Computed values

[r2SCAN meta-GGA] cubic calcium plutonium fluoride (CaPuF6) (space group No. 225): Pu-site μ_spin magnitude (incl. SOC) = 3.34 μB, net spin magnetic moment including spin–orbit interaction = 3.85 μB per formula unit
[r²SCAN shifted to the HSE06 gap] monoclinic lithium neodymium erbium selenide (Li3NdEr2Se6) (space group No. 12) (remark: 4f levels left out): calculated absorption edge offset above Eg = 1.10 eV, lowest photon energy with direct absorption coefficient α_dir ≥ 10 μm⁻¹ = 3.50 eV, direct absorption coefficient at 589 nm = 0.00 per μm, theoretical maximum power conversion efficiency of a 0.5 μm thick solar cell from direct absorption = 1.4 %
[r2SCAN meta-GGA] triclinic hafnium sulfide (Hf13S24) (space group No. 2): shear modulus μ = 31.9 GPa, tensile modulus = 77.0 GPa, Poisson's ratio (μ) = 0.21, calculated density = 6.22 g/cm³, bulk modulus = 36.9 GPa, universal anisotropy index A^U = 2.2
[r²SCAN+rVV10] orthorhombic barium copper indium nitride (Ba8Cu3In4N5) (space group No. 71): minimum copper–nitrogen bond distance d_min = 1.86 Å, minimum barium–nitrogen bond distance d_min = 2.63 Å, nearest-neighbour In–In distance = 3.07 Å